Simulation summary

## a-Si3N4 with NH2 and NH surface densities of 4.3 and 4.3 nm⁻², band of the antisymmetric Si-N stretch of NH bonded to two Si (one mode per cell), 1.2 nm² cell
r2SCAN+rVV10 results
remark: one small patch, and a learned potential made the glass
average bond length for the stretching mode: 1.694 Å
bond-projected interatomic force constant in Cartesian coordinates: 22.2 eV/Å²
relative contribution of the named vibration to the band: 56 %

## clean Cu(111), 1-hexyne adsorbed, 0.88 nm² cell, gas at 10 Pa
transition-state theory on rev-vdW-DF2//r2SCAN+rVV10 results
remark: this method missed its lab check on desorption
lg θeq for molecular adsorption at 250 °C, with no reactions considered: -0.3

## Y,Nb co-doped antipolar orthorhombic Pbca ZrO2 with 12.5% Y and 12.5% Nb on the cation sites, stress-free, one quasi-random Zr24Y4Nb4O64 cell
DFT-r2SCAN results
remark: not checked against measurements
shortest cell edge in the pseudocubic setting: 5.058 Å
intermediate pseudo-cubic cell parameter: 5.116 Å
maximum pseudocubic lattice parameter: 5.274 Å

## Sb-substituted m-phase HfO2 (P21/c) with a Sb cation fraction of 18.8% and a compensating O-vacancy fraction of 4.69%, stress-free, one quasi-random Hf26Sb6O61 cell
DFT-r2SCAN results
remark: not checked against measurements
average high-frequency dielectric constant ε∞: 4.82

## lanthanum-doped Hf0.5Zr0.5O2 in the polar Pca2_1 phase, La on 6.25% of cation sites with compensating V_O on 1.56% of O sites, (001) film at -2% biaxial strain, one quasi-random Hf15Zr15La2O63 cell, uniform polarization reversal through the tetragonal structure
DFT-PBEsol results
remark: the same calculation in r2SCAN+rVV10 missed its lab check; the tetragonal structure is distorted; real films switch at far lower fields
intrinsic Ec from the steepest slope of the path (forward): 16.8 MV/cm
backward intrinsic coercive field (maximum-slope estimate from the switching path): 9.8 MV/cm

## clean Ru(0001), reaction MoO2Cl2 → MoO2Cl* + Cl* at a full inhibitor layer of butylphosphonic acid (bound by BuPO3H2 → PC4H10O3* + ½ H2; 5.7 per nm²), 1.57 nm² cell
r2SCAN+rVV10 results
remark: an inhibitor lifts off the surface, over an unknown barrier; includes a rearrangement of the surface; the inhibitors move aside, over an unknown barrier; the reference layer relaxed to a lower form
qB(reacting Mo, TS) from Bader charge analysis: 2.31 e
qB(reacting Cl, TS) from Bader charge analysis: -0.44 e

## aqueous-phase [Ti(C9H6NO)(OH)3(H2O)], distorted octahedral, singlet, ligand bound by 1 phenolic O and 1 ring N; ligand, in any protonation state: 8-hydroxyquinolinate
B3LYP-D4/C-PCM with no outer waters results
bond length from Ti to the ligand's phenolic O: 1.970 Å
Ti–N(ring) distance: 2.266 Å
shortest Ti–O(hydroxide) distance: 1.844 Å
length of the longest titanium–hydroxide bond: 1.862 Å
bond length R(Ti–OH₂): 2.311 Å

## 2H-WSe2 [P63/mmc], K on W's site
r2SCAN+rVV10 with HSE06 band edges results
remark: such peaks were too low in GaN
emission peak energy for radiative hole capture in charge state -2: 0.84 eV

## an isolated pair of neutral In and Bi atoms, lowest electronic state found, classical scattering by the repulsive part of the potential, by centre-of-mass energy
scalar-relativistic r2SCAN results
remark: not checked against measurements
σMT(E = 100 eV): 5.89 Å²
σMT(E = 300 eV): 3.93 Å²
σMT(E = 1000 eV): 2.30 Å²
σMT(E = 3000 eV): 1.28 Å²

## HZO [Pc], interstitial Al diffusion, an ordered alloy, path: the lowest for long-range travel along one line, charge +3
DFT-HSE06 results
remark: a rival form or path lies close; not checked against measurements
ΔVm (> 0 if the migration barrier rises under compression): -2.7 Å³
strain derivative of the migration barrier for biaxial strain in the (001) plane (tensile positive): 117 meV/%
change in migration barrier per unit tensile strain, uniaxial stress along [100]: 54 meV/%

## Ru-for-Ta substitution in amorphous TaB2, mean over sites
PBEsol on r2SCAN geometries results
remark: not checked against measurements; a learned potential made the glass; sites were chosen for an easy hop of the host's atom
binding energy to a neighboring Ta vacancy (positive = attractive): -0.01 eV
energy barrier for hopping into an adjacent Ta vacancy: 1.11 eV
vacancy-hop activation energy relative to Ta self-diffusion (migration barrier difference minus binding energy): -0.85 eV

## gas-phase dissociation IrCp(NCMe) → IrCp + MeCN, NCMe: acetonitrile
ωB97M-V//ωB97X-D3(BJ) results
remark: not checked against measurements
0 K bond dissociation energy: 1.68 eV